First-principles data

K₂ZnTe₂ [Ibam, #72], bands: hse06, direction: fastest, kelvin: 300, field: 100, length: 50, screening: 0.0204 by ensemble Monte Carlo (on r2SCAN's valleys corrected by HSE06, with an input set by hand) (remark: with an input chosen by hand) -> peak drift velocity v_p of electrons 0.33 10⁷ cm/s, electric field to reach 90% of the maximum electron drift velocity 64 kV/cm, electron velocity roll-off from the peak field E_p to 2E_p 12 %, drift velocity of electrons in an electric field of 100 kV/cm 0.33 10⁷ cm/s, mean electron energy ⟨E⟩ (F = 100 kV/cm) 0.108 eV, mean electron velocity over the first 50 nm of travel (E = 100 kV/cm) 0.35 10⁷ cm/s
Ba₂CdAs₂ [Cmc2₁, #36], bands: hse06, direction: fastest, kelvin: 300, field: 100, length: 50, height: 0.2 by ensemble Monte Carlo (on r2SCAN's valleys corrected by HSE06, with an input set by hand) (remark: with an input chosen by hand) -> peak drift velocity v_p of electrons 0.80 10⁷ cm/s, electric field to reach 90% of the maximum electron drift velocity 14 kV/cm, field strength at which the electron drift velocity v_d peaks 19 kV/cm, electron velocity roll-off from the peak field E_p to 2E_p 30 %, MC-simulated electron mobility μ_n along the applied field 620 cm2/V·s
beta-lithium gallate by ensemble Monte Carlo (on r2SCAN's valleys corrected by HSE06) -> peak drift velocity v_p of electrons 2.216 10⁷ cm/s, electric field to reach 90% of the maximum electron drift velocity 550 kV/cm, MC-simulated electron mobility μ_n along the applied field 230 cm2/V·s, mean electron energy ⟨E⟩ (F = 100 kV/cm) 0.054 eV, mean electron velocity over the first 50 nm of travel (E = 100 kV/cm) 0.97 10⁷ cm/s, drift velocity of electrons in an electric field of 100 kV/cm 1.03 10⁷ cm/s
ordered In₁.₅Ga₀.₅O₃ [R3̄, #148] by ensemble Monte Carlo (on r2SCAN's valleys corrected by HSE06) -> peak drift velocity v_p of electrons 2.81 10⁷ cm/s, electric field to reach 90% of the maximum electron drift velocity 220 kV/cm, MC-simulated electron mobility μ_n along the applied field 490 cm2/V·s, mean electron energy ⟨E⟩ (F = 300 kV/cm) 0.959 eV, mean electron velocity over the first 50 nm of travel (E = 300 kV/cm) 2.76 10⁷ cm/s, drift velocity of electrons in an electric field of 300 kV/cm 2.80 10⁷ cm/s
ordered Mg₀.₈Zn₀.₂O [C2/m, #12] by ensemble Monte Carlo (on r2SCAN's valleys corrected by HSE06) -> peak drift velocity v_p of electrons 2.41 10⁷ cm/s, electric field to reach 90% of the maximum electron drift velocity 560 kV/cm, MC-simulated electron mobility μ_n along the applied field 250 cm2/V·s, mean electron energy ⟨E⟩ (F = 300 kV/cm) 0.081 eV, mean electron velocity over the first 50 nm of travel (E = 300 kV/cm) 1.60 10⁷ cm/s, drift velocity of electrons in an electric field of 300 kV/cm 1.64 10⁷ cm/s
K₃Ag₃As₂ [R3̄m, #166], bands: hse06, direction: fastest, kelvin: 300, field: 100, length: 50, screening: 0 by ensemble Monte Carlo (on r2SCAN's valleys corrected by HSE06, with an input set by hand) (remark: with an input chosen by hand) -> peak drift velocity v_p of electrons 0.35 10⁷ cm/s, electric field to reach 90% of the maximum electron drift velocity 1.5 kV/cm, electron velocity roll-off from the peak field E_p to 2E_p 7 %, drift velocity of electrons in an electric field of 100 kV/cm 0.22 10⁷ cm/s, mean electron energy ⟨E⟩ (F = 100 kV/cm) 0.698 eV, mean electron velocity over the first 50 nm of travel (E = 100 kV/cm) 1.41 10⁷ cm/s
CuAlSeS [I2₁2₁2₁, #24], bands: hse06, direction: fastest, kelvin: 300, field: 100, length: 50, height: 0.93 by ensemble Monte Carlo (on r2SCAN's valleys corrected by HSE06, with an input set by hand) (remark: with an input chosen by hand) -> peak drift velocity v_p of electrons 1.67 10⁷ cm/s, electric field to reach 90% of the maximum electron drift velocity 44 kV/cm, field strength at which the electron drift velocity v_d peaks 65 kV/cm, electron velocity roll-off from the peak field E_p to 2E_p 23 %, drift velocity of electrons in an electric field of 100 kV/cm 1.47 10⁷ cm/s, mean electron energy ⟨E⟩ (F = 100 kV/cm) 0.518 eV
K₂GeAs₂ [Ibam, #72] by ensemble Monte Carlo (on r2SCAN's valleys corrected by HSE06) (remark: with couplings borrowed from higher states, still rising where the simulation ends) -> peak drift velocity v_p of electrons 0.16 10⁷ cm/s
monocalcium aluminate [Fd3̄m, #227], bands: hse06, direction: fastest, kelvin: 300, field: 300, length: 50 by ensemble Monte Carlo (on r2SCAN's valleys corrected by HSE06) -> peak drift velocity v_p of electrons 2.38 10⁷ cm/s, electric field to reach 90% of the maximum electron drift velocity 630 kV/cm, field strength at which the electron drift velocity v_d peaks 840 kV/cm, electron velocity roll-off from the peak field E_p to 2E_p 35 %, drift velocity of electrons in an electric field of 300 kV/cm 1.57 10⁷ cm/s, mean electron energy ⟨E⟩ (F = 300 kV/cm) 0.079 eV
Bi₃InSe₆ [R3m, #160] by ensemble Monte Carlo (on r2SCAN's valleys corrected by HSE06) (remark: still rising where the simulation ends) -> peak drift velocity v_p of electrons 0.80 10⁷ cm/s
Cu₂SiSe₃ [Cc, #9], bands: hse06, direction: fastest, kelvin: 300, field: 20, length: 50, mass: 0.25 by ensemble Monte Carlo (on r2SCAN's valleys corrected by HSE06, with an input set by hand) (remark: with an input chosen by hand) -> peak drift velocity v_p of electrons 0.95 10⁷ cm/s, electric field to reach 90% of the maximum electron drift velocity 21 kV/cm, electron velocity roll-off from the peak field E_p to 2E_p 18 %, drift velocity of electrons in an electric field of 20 kV/cm 0.824 10⁷ cm/s, mean electron energy ⟨E⟩ (F = 20 kV/cm) 0.077 eV, mean electron velocity over the first 50 nm of travel (E = 20 kV/cm) 0.71 10⁷ cm/s
CsCuMgS₂ [I4̄m2, #119], bands: hse06, direction: fastest, kelvin: 300, field: 100, length: 50 by ensemble Monte Carlo (on r2SCAN's valleys corrected by HSE06) -> peak drift velocity v_p of electrons 1.11 10⁷ cm/s, electric field to reach 90% of the maximum electron drift velocity 99 kV/cm, field strength at which the electron drift velocity v_d peaks 140 kV/cm, electron velocity roll-off from the peak field E_p to 2E_p 25 %, drift velocity of electrons in an electric field of 100 kV/cm 1.01 10⁷ cm/s, mean electron energy ⟨E⟩ (F = 100 kV/cm) 0.145 eV
iridarsenite (iridium diarsenide), bands: hse06, direction: fastest, kelvin: 300, field: 100, length: 50, height: 0.01 by ensemble Monte Carlo (on r2SCAN's valleys corrected by HSE06, with an input set by hand) (remark: with an input chosen by hand, still rising where the simulation ends) -> peak drift velocity v_p of electrons 0.45 10⁷ cm/s
BeCdSi2As4 [I-4], bands: hse06, direction: fastest, kelvin: 300, field: 100, length: 50, alpha: 0.48 by ensemble Monte Carlo (on r2SCAN's valleys corrected by HSE06, with an input set by hand) (remark: with an input chosen by hand, still rising where the simulation ends) -> peak drift velocity v_p of electrons 0.913 10⁷ cm/s
AgZn₂InS₄ [I4̄, #82], bands: hse06, direction: fastest, kelvin: 300, field: 100, length: 50 by ensemble Monte Carlo (on r2SCAN's valleys corrected by HSE06) -> peak drift velocity v_p of electrons 1.84 10⁷ cm/s, electric field to reach 90% of the maximum electron drift velocity 45 kV/cm, field strength at which the electron drift velocity v_d peaks 60 kV/cm, electron velocity roll-off from the peak field E_p to 2E_p 28 %, drift velocity of electrons in an electric field of 100 kV/cm 1.48 10⁷ cm/s, mean electron energy ⟨E⟩ (F = 100 kV/cm) 0.643 eV
Cu2CdSiS4 [Pmn21], bands: hse06, direction: fastest, kelvin: 300, field: 100, length: 50, alpha: 1.29 by ensemble Monte Carlo (on r2SCAN's valleys corrected by HSE06, with an input set by hand) (remark: with an input chosen by hand) -> peak drift velocity v_p of electrons 1.53 10⁷ cm/s, electric field to reach 90% of the maximum electron drift velocity 43 kV/cm, field strength at which the electron drift velocity v_d peaks 61 kV/cm, electron velocity roll-off from the peak field E_p to 2E_p 24 %, drift velocity of electrons in an electric field of 100 kV/cm 1.29 10⁷ cm/s, mean electron energy ⟨E⟩ (F = 100 kV/cm) 0.444 eV
LaYTe₃ [Cmcm, #63] by ensemble Monte Carlo (on r2SCAN's valleys corrected by HSE06) (remark: still rising where the simulation ends) -> peak drift velocity v_p of electrons 0.797 10⁷ cm/s
Rb₂CuTaSe₄ [Fddd, #70] by ensemble Monte Carlo (on r2SCAN's valleys corrected by HSE06) (remark: still rising where the simulation ends) -> peak drift velocity v_p of electrons 0.27 10⁷ cm/s
Zn₃BeS₄ [I4̄2m, #121], bands: hse06, direction: fastest, kelvin: 300, field: 100, length: 50 by ensemble Monte Carlo (on r2SCAN's valleys corrected by HSE06) -> peak drift velocity v_p of electrons 1.50 10⁷ cm/s, electric field to reach 90% of the maximum electron drift velocity 60 kV/cm, electron velocity roll-off from the peak field E_p to 2E_p 14 %, drift velocity of electrons in an electric field of 100 kV/cm 1.48 10⁷ cm/s, mean electron energy ⟨E⟩ (F = 100 kV/cm) 0.246 eV, mean electron velocity over the first 50 nm of travel (E = 100 kV/cm) 1.70 10⁷ cm/s
ordered Mg₀.₅Cd₀.₅Se [Pmn2₁, #31], bands: hse06, direction: fastest, kelvin: 300, field: 100, length: 50, alpha: 0.2 by ensemble Monte Carlo (on r2SCAN's valleys corrected by HSE06, with an input set by hand) (remark: with an input chosen by hand) -> peak drift velocity v_p of electrons 1.72 10⁷ cm/s, electric field to reach 90% of the maximum electron drift velocity 34 kV/cm, field strength at which the electron drift velocity v_d peaks 42 kV/cm, electron velocity roll-off from the peak field E_p to 2E_p 36 %, drift velocity of electrons in an electric field of 100 kV/cm 0.98 10⁷ cm/s, mean electron energy ⟨E⟩ (F = 100 kV/cm) 1.317 eV
Zn₄BeS₅ [I4̄, #82], bands: hse06, direction: fastest, kelvin: 300, field: 100, length: 50 by ensemble Monte Carlo (on r2SCAN's valleys corrected by HSE06) -> peak drift velocity v_p of electrons 1.56 10⁷ cm/s, electric field to reach 90% of the maximum electron drift velocity 58 kV/cm, electron velocity roll-off from the peak field E_p to 2E_p 16 %, drift velocity of electrons in an electric field of 100 kV/cm 1.51 10⁷ cm/s, mean electron energy ⟨E⟩ (F = 100 kV/cm) 0.285 eV, mean electron velocity over the first 50 nm of travel (E = 100 kV/cm) 1.779 10⁷ cm/s
calcite-type gallium borate by ensemble Monte Carlo (on r2SCAN's valleys corrected by HSE06) -> peak drift velocity v_p of electrons 2.02 10⁷ cm/s, electric field to reach 90% of the maximum electron drift velocity 860 kV/cm, MC-simulated electron mobility μ_n along the applied field 80 cm2/V·s, mean electron energy ⟨E⟩ (F = 20 kV/cm) 0.041 eV, mean electron velocity over the first 50 nm of travel (E = 20 kV/cm) 0.14 10⁷ cm/s, drift velocity of electrons in an electric field of 20 kV/cm 0.151 10⁷ cm/s
α-silver gallium oxide [R3̄m, #166], bands: hse06, direction: fastest, kelvin: 300, field: 300, length: 50, mass: 0.29 by ensemble Monte Carlo (on r2SCAN's valleys corrected by HSE06, with an input set by hand) (remark: with an input chosen by hand, still rising where the simulation ends) -> peak drift velocity v_p of electrons 2.18 10⁷ cm/s
Cu₂CdSiSe₄ [I4̄2m, #121], bands: hse06, direction: fastest, kelvin: 300, field: 100, length: 50, deformation: 2 by ensemble Monte Carlo (on r2SCAN's valleys corrected by HSE06, with an input set by hand) (remark: with an input chosen by hand) -> peak drift velocity v_p of electrons 1.39 10⁷ cm/s, electric field to reach 90% of the maximum electron drift velocity 14 kV/cm, field strength at which the electron drift velocity v_d peaks 20 kV/cm, electron velocity roll-off from the peak field E_p to 2E_p 24 %, drift velocity of electrons in an electric field of 100 kV/cm 0.73 10⁷ cm/s, mean electron energy ⟨E⟩ (F = 100 kV/cm) 0.583 eV
Cu2MgSiSe3S [Cm], bands: hse06, direction: fastest, kelvin: 300, field: 100, length: 50, height: 1.2 by ensemble Monte Carlo (on r2SCAN's valleys corrected by HSE06, with an input set by hand) (remark: with an input chosen by hand) -> peak drift velocity v_p of electrons 1.67 10⁷ cm/s, electric field to reach 90% of the maximum electron drift velocity 32 kV/cm, field strength at which the electron drift velocity v_d peaks 46 kV/cm, electron velocity roll-off from the peak field E_p to 2E_p 26 %, drift velocity of electrons in an electric field of 100 kV/cm 1.16 10⁷ cm/s, mean electron energy ⟨E⟩ (F = 100 kV/cm) 0.757 eV
InSiS₃ [P3̄1m, #162], bands: hse06, direction: fastest, kelvin: 300, field: 100, length: 50, mass: 0.53, alpha: 0.16 by ensemble Monte Carlo (on r2SCAN's valleys corrected by HSE06, with an input set by hand) (remark: with an input chosen by hand) -> peak drift velocity v_p of electrons 0.842 10⁷ cm/s, electric field to reach 90% of the maximum electron drift velocity 160 kV/cm, electron velocity roll-off from the peak field E_p to 2E_p 15 %, drift velocity of electrons in an electric field of 100 kV/cm 0.52 10⁷ cm/s, mean electron energy ⟨E⟩ (F = 100 kV/cm) 0.058 eV, mean electron velocity over the first 50 nm of travel (E = 100 kV/cm) 0.50 10⁷ cm/s
magnesium thiogallate [R3̄m, #166], bands: hse06, direction: fastest, kelvin: 300, field: 100, length: 50, height: 0.25 by ensemble Monte Carlo (on r2SCAN's valleys corrected by HSE06, with an input set by hand) (remark: with an input chosen by hand) -> peak drift velocity v_p of electrons 1.436 10⁷ cm/s, electric field to reach 90% of the maximum electron drift velocity 56 kV/cm, electron velocity roll-off from the peak field E_p to 2E_p 15 %, drift velocity of electrons in an electric field of 100 kV/cm 1.39 10⁷ cm/s, mean electron energy ⟨E⟩ (F = 100 kV/cm) 0.205 eV, mean electron velocity over the first 50 nm of travel (E = 100 kV/cm) 1.68 10⁷ cm/s
ordered Mg₀.₅Zn₀.₅O [Pna2₁, #33], bands: hse06, direction: fastest, kelvin: 300, field: 300, length: 50 by ensemble Monte Carlo (on r2SCAN's valleys corrected by HSE06) (remark: still rising where the simulation ends) -> peak drift velocity v_p of electrons 2.53 10⁷ cm/s
Sb₂AsSe₂ [C2/m, #12] by ensemble Monte Carlo (on r2SCAN's valleys corrected by HSE06) -> peak drift velocity v_p of electrons 0.92 10⁷ cm/s, electric field to reach 90% of the maximum electron drift velocity 19 kV/cm, MC-simulated electron mobility μ_n along the applied field 590 cm2/V·s, mean electron velocity over the first 50 nm of travel (E = 100 kV/cm) 1.60 10⁷ cm/s